With r²SCAN, we obtain for BaLa₂O₄ (space group Cmcm, orthorhombic) a calculated E_gap of 3.06 eV.
Calculations on NiAs-type magnesium sulfide (space group P6₃/mmc, hexagonal) with HSEsol yield a calculated E_gap of 4.44 eV.
With r2SCANh, we obtain for Ni₈CrNb₁₅O₄₈ (space group P1, triclinic) a calculated E_gap of 1.99 eV.
With HSE, we obtain for K₂LaSb₃O₁₀ (space group I4₁/amd, tetragonal) a calculated E_gap of 0.49 eV.
With r²SCAN, we obtain for BaAg₃ZnTa₃O₁₂ (space group R3̄, rhombohedral) a calculated E_gap of 0.00 eV.
Calculations on Zn2Ge3O8 (space group P4332) with HSE yield a calculated E_gap of 4.58 eV.
With HSE, we obtain for Ca₂GaAlO₅ (space group Ima2, orthorhombic) a calculated E_gap of 4.48 eV.
With r²SCAN, we obtain for Lu₃Nb₆C₈ (space group P3̄1m, trigonal) a calculated E_gap of 0.00 eV.
Calculations on LuSI (space group Pmmn, orthorhombic) with HSE yield a calculated E_gap of 3.67 eV.
Calculations on Sc₂MgCu₂ (space group P4/mbm, tetragonal) with r²SCAN yield a calculated E_gap of 0.00 eV.
Calculations on Co₇Te₃O₂₀ (space group P2/m, monoclinic) with r2SCAN+U yield a calculated E_gap of 0.00 eV.
Calculations on Mn₃Co₁₂Ir₁₇B (space group P3m1, trigonal) with r²SCAN yield a calculated E_gap of 0.00 eV.
Calculations on NiHf31O64 (space group Cm) with HSE yield a calculated E_gap of 2.65 eV.
With HSE, we obtain for Ca₅Ge₂Te₂ (space group Cmce, orthorhombic) a calculated E_gap of 1.48 eV.
With HSE, we obtain for AgMgZnAlTe₄ (space group I4̄, tetragonal) a calculated E_gap of 2.44 eV.
With HSE, we obtain for Mg6SnSe8 (space group Fm-3m) a calculated E_gap of 1.29 eV.
Calculations on HgCd₃Ta₄O₁₄ (space group R3̄m, rhombohedral) with HSE yield a calculated E_gap of 3.08 eV.
With r2SCAN+rVV10, we obtain for AcSCl (space group Pnma, orthorhombic) a calculated E_gap of 3.47 eV.
Calculations on ZnInAsTe (space group Pmn21) with HSE yield a calculated E_gap of 1.24 eV.
Calculations on ZnPTeO₅F (space group P2₁, monoclinic) with r2SCAN+D4 yield a calculated E_gap of 4.17 eV.
With r2SCANh, we obtain for SrCa₂MoO₆ (space group P1̄, triclinic) a calculated E_gap of 3.75 eV.
Calculations on AlSi₂P (space group R3m, rhombohedral) with HSE yield a calculated E_gap of 1.42 eV.
Calculations on Ba₇SrPb₆Ti₂O₂₄ (space group Cm, monoclinic) with HSE yield a calculated E_gap of 1.54 eV.
Calculations on SrSnS2 (space group R-3m) with HSE yield a calculated E_gap of 1.88 eV.